DFT results

Within ωB97X-D3(BJ), gaseous SiO(OH)⁺ (singlet, cation of: hydroxooxosilicon) is found to have a Hirshfeld charge on the Si atom of 1.14 e, a Hirshfeld charge on the lone O on the central Si of -0.26 e and a Hirshfeld charge on the hydroxo ligand of 0.12 e.